Computed values

PBEsol predicts that a neutral Zr monovacancy (V_Zr) (site 2 of 3) in Zr₅C₃Sn₂ (P1̄, triclinic) (relative to the pure elements, supercell of 30 atoms) has an energy of formation of 4.92 eV.

r2SCAN gives a neutral N interstitial in La3Si2N3O4 (I-4m2) (60-atom cell, from the pure elements) an energy of formation of 2.35 eV.

LDA gives a neutral Hg monovacancy (V_Hg) (site 1 of 2) in ZnHgCdSe₃ (P3m1, trigonal) (relative to the pure elements, supercell of 36 atoms) an energy of formation of 1.94 eV.

PBEsol predicts that a neutral Ni monovacancy (V_Ni) in Ni₂H (P3̄m1, trigonal) (supercell size: 27 atoms, chemical potential limit: Ni-rich) has an energy of formation of 1.15 eV.

r2SCAN gives a neutral La vacancy in MgLaSn (P31m) (27-atom cell, from the pure elements) an energy of formation of 2.17 eV.

r2SCAN+D3(BJ)-ATM gives a neutral Sr interstitial (Srᵢ) in NaCl-type SrS (supercell size: 32 atoms, chemical potential limit: S-rich) an energy of formation of 9.73 eV.

PET-OMat-S (machine-learned potential) gives neutral antisite Tl on the Te sublattice (Tl_Te) (site 2 of 2) in Cu₂Tl₂GeTe₄ (Fmm2, orthorhombic) (relative to the pure elements, supercell of 36 atoms) an energy of formation of 0.84 eV.

HSE06 predicts that a neutral In monovacancy (V_In) (site 1 of 5) in AlIn₅As₆ (C2, monoclinic) (relative to the pure elements, supercell of 36 atoms) (remark: doubtful: it includes the strain energy of another functional's geometry) has an energy of formation of 4.41 eV.

r2SCAN+rVV10 gives a neutral Y monovacancy (V_Y) in Al₃CuNiPdY₃ (P3, trigonal) (relative to the pure elements, supercell of 27 atoms) an energy of formation of 3.64 eV.

PBEsol predicts that a neutral Ca-on-Au antisite in Ca2Pd3Au (R-3m) (24-atom cell, from the pure elements) has an energy of formation of 1.33 eV.

PET-MAD-S 1.6 (machine-learned potential) predicts that a neutral C monovacancy (V_C) (site 3 of 5) in MoW₃NbC₅ (P3m1, trigonal) (relative to the pure elements, supercell of 40 atoms) has an energy of formation of 2.36 eV.

r2SCAN+D3(BJ)-ATM predicts that a neutral F vacancy in LuF3 (Pm-3m) (32-atom cell, Lu-rich) (remark: doubtful: it includes the strain energy of another functional's geometry) has an energy of formation of 1.24 eV.

MACE-MPA-0 (machine-learned potential) gives neutral antisite Ag on the Au sublattice (Ag_Au) (site 3 of 4) in In₂AgAu₉ (P4/mmm, tetragonal) (relative to the pure elements, supercell of 24 atoms) an energy of formation of -0.05 eV.

HSE06 gives a neutral In monovacancy (V_In) in BiAu₂In (Pm, monoclinic) (relative to the pure elements, supercell of 24 atoms) (remark: doubtful: it includes the strain energy of another functional's geometry) an energy of formation of 1.04 eV.

r2SCAN predicts that a neutral Ag interstitial (Agᵢ) in Ag₂GeTe₃ (Cm, monoclinic) (relative to the pure elements, supercell of 30 atoms) (remark: doubtful: it includes the strain energy of another functional's geometry) has an energy of formation of 0.44 eV.

LDA gives neutral antisite Sc on the In sublattice (Sc_In) (site 2 of 2) in ordered Sc₀.₁₂₅In₀.₃₇₅Al₀.₅N (C2, monoclinic) (relative to the pure elements, supercell of 32 atoms) (remark: doubtful: it includes the strain energy of another functional's geometry) an energy of formation of -3.22 eV.

r2SCAN+D3(BJ) predicts that a neutral Te monovacancy (V_Te) in ordered Hf₀.₅Ti₀.₅SeTe (P3̄m1, trigonal) (relative to the pure elements, supercell of 54 atoms) has an energy of formation of 2.92 eV.

MS-B86bl predicts that a neutral Pd monovacancy (V_Pd) (4-fold site) in Ga₄AuPd₃Ca₂ (P4̄m2, tetragonal) (relative to the pure elements, supercell of 30 atoms) (remark: doubtful: it includes the strain energy of another functional's geometry) has an energy of formation of 1.43 eV.

r2SCAN predicts that neutral antisite Si on the Tc sublattice (Si_Tc) in TcSi (P2₁3, cubic) (supercell size: 32 atoms, chemical potential limit: Tc-rich) has an energy of formation of 2.79 eV.

HSE06 gives a neutral Ge monovacancy (V_Ge) in SrGeF₆ (R3̄, rhombohedral) (relative to the pure elements, supercell of 32 atoms) (remark: doubtful: it includes the strain energy of another functional's geometry) an energy of formation of 15.80 eV.

rVV10 predicts that a neutral Te monovacancy (V_Te) in ordered In₀.₅Ga₀.₅Se₀.₇₅Te₀.₂₅ (Cm, monoclinic) (relative to the pure elements, supercell of 48 atoms) has an energy of formation of 1.97 eV.

r2SCAN gives a neutral In monovacancy (V_In) (site 3 of 4) in ordered In₀.₅Ga₀.₂₅Al₀.₂₅Sb (Pm, monoclinic) (relative to the pure elements, supercell of 32 atoms) an energy of formation of 2.66 eV.

r2SCAN gives a neutral Pd vacancy (site 5 of 5) in HfPd14Ag (P4/mmm) (32-atom cell, from the pure elements) an energy of formation of 1.38 eV.

r2SCAN gives a neutral Zn-on-Au antisite in Au4Zn3In (P4/mmm) (32-atom cell, from the pure elements) an energy of formation of 0.36 eV.